First-principles data

Calculations on Ba<sub>2</sub>PO<sub>3</sub>N in Pnma (at 300 K) with r²SCAN yield a lattice thermal conductivity κ<sub>L</sub> of 1.3 W/m-K, a lattice contribution to thermal conductivity in the isotopically pure limit of 1.3 W/m-K, a κ<sub>lat</sub> (grain size 100 nm) of 1.1 W/m-K, a lattice heat diffusivity of 0.68 mm²/s, an isochoric heat capacity per unit volume of 1.92 MJ/(m³ K) and a heat-capacity-weighted relative anharmonic linewidth (% of phonon frequency) of 4.1.

With r²SCAN, we obtain for Ba3Sc2WO9 in P-3m1 (remark: without LO-TO splitting) a top zone-centre optical mode of 816 1/cm.

With r2SCAN + spin-orbit coupling, we obtain for electrons in RbCd(CO<sub>3</sub>)F in P-6c2 a Seebeck coefficient α for a doping density of 1e+18/cm³ at 300 K of -420 uV/K, a Seebeck coefficient α for a doping density of 1e+19/cm³ at 300 K of -228 uV/K and a Seebeck coefficient α for a doping density of 1e+20/cm³ at 300 K of -74 uV/K.

Calculations on bismuth oxysulfide in P-3m1 with r²SCAN yield a position of the strongest infrared absorption band of 121 1/cm, an integrated IR intensity (strongest peak) of 2792 km/mol, an infrared intensity sum of 7140 km/mol and a highest LO frequency of the IR-active modes of 491 1/cm.

With r2SCAN+rVV10, we obtain for RuOCl<sub>2</sub> in Immm a vibrational free energy at 50 K of 54 meV atom⁻¹, a vibrational free energy at 100 K of 52 meV atom⁻¹, a vibrational free energy at 200 K of 40 meV atom⁻¹, a vibrational free energy at 298 K of 19 meV atom⁻¹, a vibrational free energy at 600 K of -82 meV atom⁻¹ and a vibrational free energy at 1000 K of -273 meV atom⁻¹.

Calculations on YHfPd<sub>4</sub>Al<sub>2</sub> in P-6m2 with r²SCAN yield a total e–ph coupling constant of 0.39, a proportion of the total e-ph coupling strength λ carried by the three lowest-lying branches of 25 %, a critical temperature for superconductivity of 0.23 K, an anisotropic T<sub>c</sub> of 0.24 K, a Tc (McMillan) of 0.26 K and a Tc (Allen-Dynes) of 0.27 K. When Pd2Hf0.5Y0.5Al (alloy, Heusler, Fm-3m) is measured, the superconducting temperature is 2.9 K (polycrystal, transition midpoint, resistivity).

With r²SCAN, we obtain for AgGeSbO<sub>5</sub> in C2/c a highest LO frequency of the IR-active modes of 855 1/cm.

Calculations on SrSiTeO<sub>6</sub> in P312 (at 300 K) with r²SCAN yield a frequency at 50% cumulative lattice thermal conductivity of 84 1/cm and a frequency at 90% cumulative lattice thermal conductivity of 211 1/cm.